First-principles data

A neutral Ga-on-P antisite defect (Ga_P) (next to 4 Ga) in InGa2Al3P6 (space group P3m1) (48-atom supercell, elemental reference states) was studied in MACE-MPA-0 (machine-learned potential), where its defect formation energy equals 1.51 eV.

A neutral vacant Au site (Va_Au) (11-fold site) in Au4AgCu2 (space group Pbam) (28-atom supercell, elemental reference states) was studied in HSE06 hybrid DFT (remark: doubtful: it includes the strain energy of another functional's geometry), where its defect formation energy equals 0.87 eV.

A neutral vacant Cs site (Va_Cs) in CsFe2S3 (space group C2/m) (24-atom supercell, elemental reference states) was studied in PET-OMat-S+D3(BJ) (machine-learned potential), where its defect formation energy equals 2.84 eV.

A neutral Te-on-In antisite defect (Te_In) in AuInTe2 (space group Pbcn) (32-atom supercell, elemental reference states) was studied in rVV10 (remark: doubtful), where its defect formation energy equals 1.63 eV.

A neutral O interstitial in YNbO4 (space group P2/c) (24-atom cell, from the pure elements) was studied in HSE06 hybrid DFT, where its defect formation energy equals 1.57 eV.

Within rev-vdW-DF2, a neutral Si self-interstitial (Si_i) in Sn8GeSi7 (space group P-4) (32-atom supercell, elemental reference states) (remark: doubtful: it includes the strain energy of another functional's geometry) is found to have a defect formation energy of 2.87 eV.

A neutral Rb vacancy in RbMnAs (space group P4/nmm) (24-atom cell, from the pure elements) was studied in DFT-LDA (remark: doubtful: it includes the strain energy of another functional's geometry), where its defect formation energy equals 1.32 eV.

A neutral vacant O site (Va_O) in FrBe2BO3F2 (space group R32) (36-atom supercell, elemental reference states) was studied in r2SCAN meta-GGA, where its defect formation energy equals 7.35 eV.

A neutral Au vacancy in Sr2CaAu2 (space group P4/mbm) (40-atom cell, from the pure elements) was studied in r2SCAN meta-GGA, where its defect formation energy equals 1.80 eV.

Within PET-OMat-S (machine-learned potential), a neutral Te-on-Hg antisite defect (Te_Hg) in Cd2HgTe3 (space group P-4m2) (24-atom supercell, elemental reference states) is found to have a defect formation energy of 1.29 eV.

Within WC, a neutral vacant In site (Va_In) (site 1 of 3) in In7AlAs8 (space group I-4m2) (32-atom supercell, elemental reference states) (remark: doubtful: it includes the strain energy of another functional's geometry) is found to have a defect formation energy of 3.13 eV.

Within MACE-MPA-0 (machine-learned potential), a neutral Cu-on-Zn antisite defect (Cu_Zn) in SrIrCuZn (space group R3m) (32-atom supercell, elemental reference states) is found to have a defect formation energy of 0.53 eV.